When K6OS2 (P21/c) is calculated with r2SCAN+rVV10, the formation energy per atom is -1.19 eV per atom.
We ran r²SCAN on tetragonal HfCo<sub>4</sub>Ge<sub>6</sub> (I-42m, No. 121) and found that its formation energy per atom is -0.16 eV per atom.